crystal	symmetry	case	functional	result
orthorhombic NbO$_{4}$V	Cmmm	uniaxially strained by -2.4% along [100]	SevenNet-0 (machine-learned potential)	strain energy 7.407 meV atom⁻¹; uniaxial tensile stress (negative in compression) -8.481 GPa
In2PAs	P-4m2	+2% biaxial strain in the (110) plane, other dimensions held	GFN1-xTB (tight binding)	strain energy 8.386 meV atom⁻¹; avg. in-plane stress (+ = tension) 2.341 GPa
tetragonal CGe$_{4}$Si$_{5}$	I-4m2	(001) biaxial strain, ε = +2%	PET-OMAD-S (machine-learned potential)	strain energy 6.898 meV atom⁻¹; avg. in-plane stress (+ = tension) 2.897 GPa
rhombohedral Al$_{2}$GaInO$_{6}$	R3	uniaxially strained by +2% along [0001]	r2SCAN	strain energy 3.741 meV atom⁻¹; uniaxial tensile stress (negative in compression) 6.160 GPa
orthorhombic AsGaLuP	Pmm2	ε$_{biax}$ = +1.6% in the (010) plane, all other strains zero	PBEsol	strain energy 5.823 meV atom⁻¹; avg. in-plane stress (+ = tension) 2.307 GPa
orthorhombic CoCuNb	Imma	uniaxially strained by +2.4% along [001], zero transverse strain	SevenNet-0 (machine-learned potential)	strain energy 5.555 meV atom⁻¹; uniaxial tensile stress (negative in compression) 5.420 GPa
orthorhombic ordered Ge$_{0.125}$Si$_{0.875}$	Pmm2	+4.5% shear deformation between [100] and [010]	AM05	strain energy 6.017 meV atom⁻¹; σ$_{shear}$ 2.099 GPa
cubic BaTiO3	Pm-3m	-1.5% biaxial strain in the (110) plane	rigid-ion Morse (force field)	strain energy 6.465 meV atom⁻¹; avg. in-plane stress (+ = tension) -5.506 GPa
hexagonal AlN$_{3}$Ti$_{4}$	P6$_{3}$/mmc	(0001) biaxial strain, ε = -1%	PET-MAD-S 1.6 (machine-learned potential)	strain energy 2.789 meV atom⁻¹; avg. in-plane stress (+ = tension) -4.018 GPa
orthorhombic CeNi$_{4}$Si	Cmmm	(001) biaxial strain, ε = -0.75%	SevenNet-l3i5 (machine-learned potential)	strain energy 1.143 meV atom⁻¹; avg. in-plane stress (+ = tension) -1.785 GPa
orthorhombic ordered InTe$_{0.5}$S$_{0.5}$	Fmmm	ε$_{biax}$ = +1.6% in the (001) plane, all other strains zero	r2SCAN	strain energy 2.927 meV atom⁻¹; avg. in-plane stress (+ = tension) 0.988 GPa
monoclinic ordered Mg$_{0.25}$Zn$_{0.75}$O	Cm	ε$_{biax}$ = +2.4% in the (100) plane, all other strains zero	PBEsol	strain energy 12.75 meV atom⁻¹; avg. in-plane stress (+ = tension) 6.880 GPa
triclinic As$_{2}$CuO$_{8}$Zn$_{2}$	P-1	ε$_{biax}$ = +2.25% in the (010) plane, all other strains zero	MACE-MPA-0 (machine-learned potential)	strain energy 6.153 meV atom⁻¹; avg. in-plane stress (+ = tension) 3.201 GPa
rhombohedral CdPb$_{3}$SSe$_{3}$	R3m	(0001) biaxial strain, ε = -1%	PET-OMAD-S (machine-learned potential)	strain energy 1.015 meV atom⁻¹; avg. in-plane stress (+ = tension) -0.621 GPa
LiNbO3-type LiO$_{3}$Ta	-	(0001) biaxial strain, ε = +1%	PBE	strain energy 1.265 meV atom⁻¹; avg. in-plane stress (+ = tension) 2.179 GPa
CaO$_{2}$Sn	-	two-dimensional (2D) nanosheet, strained +1.6% along both in-plane axes	PBE	strain energy 2.498 meV atom⁻¹; average in-plane stress (tensile positive) 0.669 N/m